DFT results

an extra Mo atom in organosilicate glass (SiCOH) with CH2 as a quarter of its bridges, charge +1, Fermi level at mid-gap, mean over cells' lowest sites by PBEsol on r²SCAN geometries (remark: not checked against measurements; the glass is a bond-switching model) → E$_{sol}$ vs. bulk Mo 5.53 eV, E$_{sol}$ vs. isolated Mo atom -1.59 eV
an extra Pb atom in fluorosilicate glass (SiOF) with 7% F, charge +1, Fermi level at mid-gap, mean over cells' lowest sites by DD-PBE0 on r²SCAN geometries (remark: not checked against measurements; the glass is a bond-switching model) → E$_{sol}$ vs. isolated Pb atom -1.55 eV
amorphous Si2N2O, one H2 molecule, at one cell's lowest site, centred 2.73 Å from the nearest atom of the undisturbed glass, closest contact H to O 2.57 Å by rev-vdW-DF2 on r²SCAN+rVV10 geometries (remark: not checked against measurements; a learned potential made the glass) → incorporation energy relative to the isolated gas species (negative if bound) -0.11 eV
an extra Mg atom in amorphous Ti42C17N41, relaxed from the largest voids, mean over sites by RPBE on r²SCAN geometries (remark: not checked against measurements; a learned potential made the glass) → E$_{sol}$ vs. bulk Mg -0.46 eV
porous carbon-doped oxide (SiCOH) with a methyl-to-silicon ratio of 2:3 (Si$_{27}$C$_{18}$O$_{45}$H$_{54}$ supercell), one triplet O2 molecule, energetically preferred site in one glass model, centered 2.89 Å from the nearest atom of the unperturbed network, closest approach O–H at 2.77 Å by r²SCAN+rVV10 (remark: not checked against measurements; the glass is a bond-switching model; the search can miss sites where the gas takes an electron or reacts) → incorporation energy relative to the isolated gas species (negative if bound) -0.22 eV, ZPE term in the dissolution energy 0.02 eV
Pt (Fm-3m), O trapped at a vacancy, O next to 3 Pt, including the vacancy's formation, O taken from H2O with release of H2 by r²SCAN+rVV10 on rescaled r²SCAN geometries (remark: not checked against measurements; run without spin, though r2SCAN would give the crystal moments) → E$_{sol}$ (no ZPE) 3.59 eV, zero-point-corrected dissolution energy (zero-point term from r²SCAN) 3.38 eV
Nb2N (P-31m), Si on N's site, the lowest of the inequivalent sites by r2SCAN (remark: not checked against measurements) → Si impurity formation energy, referenced to bulk Si and N$_2$ 4.60 eV
densified amorphous SiO2, one N2 molecule, at one cell's lowest site, centred 2.97 Å from the nearest atom of the undisturbed glass, closest contact N to O 2.97 Å by r²SCAN on r²SCAN+rVV10 geometries (remark: not checked against measurements; the glass is a bond-switching model) → incorporation energy relative to the isolated gas species (negative if bound) -0.02 eV
interstitial Ru in a-SiN:H with 20 at.% H, q = +2, E$_F$ = E$_g$/2 above the VBM, average of the lowest-energy sites of all cells by r²SCAN+rVV10 on r²SCAN geometries (remark: not checked against measurements; the glass is a bond-switching model; the glass settled further in some cells) → E$_{sol}$ vs. bulk Ru 4.08 eV, E$_{sol}$ vs. isolated Ru atom -2.59 eV
NbN (No. 187), Al substitutional on N (Al$_{N}$) by RPBE on r²SCAN geometries (remark: not checked against measurements) → Al impurity formation energy, referenced to bulk Al and N$_2$ 7.89 eV
AuAl$_2$ (No. 225), N at an interstitial site (N$_{i}$), lowest-energy site, N referenced to gas-phase N$_2$ by RPBE on rescaled r²SCAN geometries (remark: not checked against measurements) → E$_{sol}$ (no ZPE) 1.70 eV, zero-point-corrected dissolution energy (zero-point term from r²SCAN) 1.71 eV
Ru (No. 194), P at an interstitial site (P$_{i}$), most favorable position, P 6-fold coordinated by Ru, with respect to P in gaseous P2 by r²SCAN+rVV10 on rescaled r²SCAN geometries (remark: not checked against measurements; the small cell strains the interstitial, raising its energy) → E$_{sol}$ (no ZPE) 2.35 eV, zero-point-corrected dissolution energy (zero-point term from r²SCAN) 2.41 eV